Simulation summary

A C atom (in C7H9Ru; bonded to 3 C and Ru) of the adsorbed product of the step O-H* + Ru(EtCp)(dmpd) → O-Ru(EtCp)* + Hdmpd (dmpd = 2,4-dimethylpentadienyl) on OH-terminated m-HfO2(-111) (terminal OH: 2.3 nm⁻², bridging OH: 2.3 nm⁻²) (coverage 0.76 per nm²) was studied in r2SCAN ΔSCF on r2SCAN+rVV10 geometries (remark: not checked against measurements; the product may have lower forms), where its core-level C 1s binding-energy shift (relative to C bonded to 3 C and Ru in gaseous Ru(EtCp)(dmpd), 1.42, 1.43, 1.50 and 2.23 Å from its heavy neighbours) equals 0.04 eV, its initial-state part of the C 1s shift (relative to C bonded to 3 C and Ru in gaseous Ru(EtCp)(dmpd), 1.42, 1.43, 1.50 and 2.23 Å from its heavy neighbours) equals 0.91 eV and its final-state (screening) part of the C 1s shift (relative to C bonded to 3 C and Ru in gaseous Ru(EtCp)(dmpd), 1.42, 1.43, 1.50 and 2.23 Å from its heavy neighbours) equals -0.87 eV. Within rev-vdW-DF2, the reaction CH2CCHCCH* + O* → CHCCHCCH* + OH* on Mo(321) (remark: not checked against measurements) is found to have a reaction energy relative to isolated adsorbed species, without coadsorbate interactions of 0.31 eV. Interstitial N in wurtzite ZnO (charge +2, spin 1/2, about Cs symmetry, nucleus: Zn with 3 O at 1.89 to 1.96 Å and 1 N at 1.97 Å, 1.97 Å from the atom with the most spin) was studied in HSE06 (remark: this charge is never the stable one), where its CQ(⁶⁷Zn) equals 27.6 MHz, its η_EFG equals 0.35, its ∫(ρ↑ − ρ↓) dV over the atom's Voronoi cell equals 0.000 electrons, its s-orbital spin population in the atom's PAW sphere equals -0.004 electrons, its Np↑ − Np↓ in the atom's PAW sphere equals -0.006 electrons and its atomic d spin population ρd (PAW sphere) equals 0.006 electrons. Within ωB97M-V/SMD//B3LYP-D4 with 12 explicit outer waters, the aqueous equilibrium [SiO(OH)3]⁻ + C2H4O2 ⇌ [Si(C2H3O2)(OH)4]⁻ (ligand, in any protonation state: acetate) (remark: not checked against measurements, and ωB97M-V/SMD's mean absolute error on binding constants is 1.8 log units) is found to have a log K at 25 °C of -1.5 and a standard free energy of reaction (ΔG°_r, 25 °C) of 8.8 kJ/mol. Ga12 Pt1 Y4 (Im-3m) (r2SCAN structure) was studied in r2SCAN + SOC + Boltzmann transport with a constant relaxation time (remark: the same calculation in r2SCAN missed its lab check on Hall coefficients for a constant mean free path), where its ordinary RH at 295 K (low-field limit, negative if electron-like) equals 2.29 ×10⁻¹⁰ m³/C. Within r2SCAN, a free-standing 0.44 nm thick (110) film of Ag (Fm-3m) (3 atomic layers, 300 K, current along [1-10], by projection on atomic spheres) is found to have a fraction of the ballistic conductance carried by layer 1 from the top of 33.8 % and a fraction of the ballistic conductance carried by layer 2 from the top of 32.4 %. Within r2SCAN, an Ir dopant on a Co site in Co1 Si1 (P213) is found to have a point-defect relaxation volume from a 216-site supercell calculation of 6.6 Å3, a separation between the defect atom and its nearest Si neighbour of 2.37 Å and a QTAIM charge of the Ir defect atom of -2.08 e. Migration of the H interstitial in B2 Ta1 (P6/mmm) (at the highest saddle for diffusion within the (001) plane, H next to 2 B) was studied in r2SCAN (remark: the real crystal is probably full of vacancies, unlike this ideal one), where its net Bader charge of hydrogen equals -0.60 e and its Bader atomic volume of hydrogen equals 3.2 Å3. A Ta dopant on a Zr site in ordered Hf0.5Zr0.5O2 (Cmmm) was studied in DD-RSH-CAM (remark: this method missed its lab check on levels), where its ZPL position for hole capture by a center of charge 0 equals 5.20 eV, its lattice relaxation energy for hole capture by the 0 charge state equals 1.30 eV, its average phonon energy for hole capture in charge state 0 equals 81 meV, its lower bound on the electron–phonon coupling strength (Huang–Rhys S) for hole capture at defect charge 0 equals 16.0, its classical energy barrier for hole capture by multiphonon emission at charge 0 equals 2.92 eV and its luminescence band maximum for radiative capture of a hole by the defect with charge 0 equals 3.90 eV. the reaction B2* → 2 B* on Al/Rh-terminated RhAl(110) was studied in r2SCAN+rVV10//rev-vdW-DF2 (remark: the same calculation in rev-vdW-DF2 missed its lab check; the barrier may be too low, as DFT didn't follow the whole path), where its reaction barrier measured from the adsorbed reactant equals 0.80 eV. the gas-phase dissociation HfCp2Br → HfCp2 + Br was studied in ωB97M-V//ωB97X-D3(BJ) (remark: not checked against measurements; a ground state's spin is unsure), where its bond strength (BDE, 0 K) equals 4.80 eV. An O atom (bonded to 3 In and 1 Zn; 3.33 Å from the defect) at an O vacancy (charge 0; the missing O was bonded to 2 In and 2 Zn; nearest metals In at 1.8 Å, Zn at 2.0 Å, Zn at 2.1 Å, In at 2.4 Å and Zn at 3.2 Å) in amorphous mixed oxide of indium, gallium and zinc in the atomic proportions 3:1:1 was studied in LAK on r2SCAN geometries (remark: such values missed their lab check; a learned potential made the glass), where its ¹⁷O NMR quadrupolar coupling parameter C_Q equals 2.02 MHz.